Calculated properties

Cd3F2Br4 in I4/mmm
functional: LDA
mean electron mass: 0.24 m_e

monoclinic Cd1 Mg2 O3 in C2/m, (100) in-plane biaxial strain of -1.5%
functional: PBEsol
mean electron mass: 0.27 m_e

GaAl5Sb6 in P3m1
functional: LDA
mean electron mass: 0.08 m_e

trigonal ordered In0.25Ga0.75Se0.5S0.5 in P3m1
functional: PBE+D3(BJ)
mean electron mass: 0.13 m_e